DFT results

| formula | space group | theory | remark | result |
|---|---|---|---|---|
| Cs2NaZnF6 | Fm-3m | WC | doubtful: the average over energy may be far from the value at the Fermi level itself, and can even change the other way | density of states N(E) averaged over approximately E_F ± 0.2 eV 0.957 states/eV per atom |
| W3MoRu2 | Cmmm | BEEF-vdW | - | ΔE_f 0.17 eV atom⁻¹ |